First-principles data

Calculations on Cs2SnF6 (Fm-3m) with DFT (PBEsol) yield an effective mass of electrons of 0.69 m₀.

With SevenNet-0 (machine-learned potential), we obtain for niobium indium oxide (Nb2InO6) (C2/m) (remark: without LO-TO splitting) a top zone-centre optical mode of 692 cm-1.